DFT results

Within r²SCAN, against HSE06's band edges, Mg incorporated on the Y sublattice in Ba₃Y₂O₆ (I4/mmm) is found to have a defect's acceptor level, above the valence-band top of 0.91 eV, a defect's deepest level, from the nearer band edge of 0.91 eV, a peak of the defect's emission of 1.88 eV and a defect's classical barrier to capture of 0.74 eV.

Within r²SCAN, against HSE06's band edges, Au incorporated on the Cd sublattice in β-CdP₂ is found to have a defect's acceptor level, above the valence-band top of 0.56 eV and a defect's deepest level, from the nearer band edge of 0.56 eV.

Be incorporated on the Si sublattice in monoclinic Cu₂SiS₃ (Cc) was studied in r²SCAN, against HSE06's band edges, where its defect's acceptor level, above the valence-band top equals 0.17 eV and its defect's deepest level, from the nearer band edge equals 0.55 eV.

Within r²SCAN, against HSE06's band edges, Cd incorporated on the B sublattice in chalcopyrite CuBSe₂ (I4̄2d) is found to have a defect's acceptor level, above the valence-band top of 0.09 eV and a defect's deepest level, from the nearer band edge of 0.09 eV.

Interstitial C in AsS (Pbcn) was studied in r²SCAN+rVV10, against HSE06's band edges, where its defect's acceptor level, above the valence-band top equals 0.71 eV and its defect's deepest level, from the nearer band edge equals 0.49 eV.

Within a hydrogen-like model (on r²SCAN+rVV10's band mass), P incorporated on the Te sublattice in Cd₄BeTe₅ (I4̄) (remark: a hydrogen-like estimate) is found to have a defect's acceptor level, above the valence-band top of 0.06 eV and a defect's deepest level, from the nearer band edge of 0.06 eV.

An Al interstitial defect in corundum-type Mg₄Ta₂O₉ (P3̄c1) was studied in r²SCAN, against HSE06's band edges, where its defect's acceptor level, above the valence-band top equals 5.04 eV and its defect's deepest level, from the nearer band edge equals 1.33 eV.

Within r²SCAN, against HSE06's band edges, Cd incorporated on the Al sublattice in Ga₃AlP₄ (P4̄3m) is found to have a defect's acceptor level, above the valence-band top of 0.20 eV and a defect's deepest level, from the nearer band edge of 0.20 eV.

Na incorporated on the Sn sublattice in Cs₂Sn₂ICl₅ (Amm2) was studied in a hydrogen-like model (on r²SCAN+rVV10's band mass) (remark: a hydrogen-like estimate), where its defect's acceptor level, above the valence-band top equals 0.00 eV and its defect's deepest level, from the nearer band edge equals 0.00 eV.

Ni incorporated on the In sublattice in wurtzite InP was studied in r²SCAN, against HSE06's band edges, where its defect's acceptor level, above the valence-band top equals 0.58 eV and its defect's deepest level, from the nearer band edge equals 0.58 eV.

Within r²SCAN, against HSE06's band edges, Ca incorporated on the La sublattice in BaLa₂O₄ (Fd3̄m) is found to have a defect's acceptor level, above the valence-band top of 0.82 eV and a defect's deepest level, from the nearer band edge of 0.82 eV.

Ag incorporated on the Zn sublattice in Zn₅Te₄Se (P3m1) was studied in r²SCAN+rVV10, against HSE06's band edges (remark: with a trapped carrier that spread in a larger cell), where its defect's acceptor level, above the valence-band top equals 0.67 eV and its defect's deepest level, from the nearer band edge equals 0.67 eV.

Hf on Ta's site in wolframite-type ScTaO4 (P2/c) was studied in r²SCAN, against HSE06's band edges, where its defect's acceptor level, above the valence-band top equals 1.06 eV, its defect's deepest level, from the nearer band edge equals 1.06 eV, its peak of the defect's emission equals 3.56 eV and its defect's classical barrier to capture equals 2.70 eV.

As on Se's site in HgZn3Se4 (Pmn21) was studied in r²SCAN+rVV10, against HSE06's band edges, where its defect's acceptor level, above the valence-band top equals 0.39 eV and its defect's deepest level, from the nearer band edge equals 0.39 eV.

Within r²SCAN, against HSE06's band edges, Mg incorporated on the B sublattice in BN (F4̄3m) is found to have a defect's acceptor level, above the valence-band top of 1.31 eV and a defect's deepest level, from the nearer band edge of 1.31 eV.

Be incorporated on the Ga sublattice in calcium-ferrite-type CaGa₂O₄ (Pnma) was studied in r²SCAN, against HSE06's band edges, where its defect's acceptor level, above the valence-band top equals 1.33 eV and its defect's deepest level, from the nearer band edge equals 1.33 eV.